The recoil ejection of Hf from the surface of pristine (1̄11) facet of m-HfO₂ (kick 50° from the outward normal at a random open azimuth to the Hf atom, which has 6 Hf-O bonds to the surface and lies 0.91 Å below the highest atom, 1.31 nm² cell at 0 K, one trajectory after a recoil of 37.87 eV) was studied in r2SCAN molecular dynamics, where its angle of its flight from the normal (as the HfO2 comes clear) equals 55 degrees, its kinetic energy of its lateral motion (as the HfO2 comes clear) equals 6.37 eV, its kinetic energy of its rotation and vibration (as the HfO2 comes clear) equals 1.03 eV, its kinetic energy of the slab (as the HfO2 comes clear) equals 4.29 eV and its largest displacement in the slab (as the HfO2 comes clear) equals 2.36 Å.